At the transition-state theory on optB88-vdW//r2SCAN+rVV10 (no better than guessing on published processes) level, the initial uptake of MoCl5 after the inhibitor 1,3-dimethylimidazol-2-ylidene (100 Pa; a full layer wherever it stays) on clean Mo(110) vs. amorphous SiO2 with 4.1 OH/nm² (10 Pa precursor partial pressure) (remark: r2SCAN+rVV10 missed its lab check on sticking probabilities; first steps on ideal surfaces, not a film's selectivity; one patch of a glass that a learned potential made; the limits are for a further step that takes 1 s or no time; the slab has a lower form; this approach missed its lab check on selectivity; uptake on Mo(110) may be too high; uptake on SiO2 may be too low) shows a minimum log10 ratio of the uptake rate on Mo(110) to that on SiO2 at 550 °C of -3.7 and an orders of magnitude by which uptake on Mo(110) is faster than on SiO2 at 550 °C, upper limit of 1.0.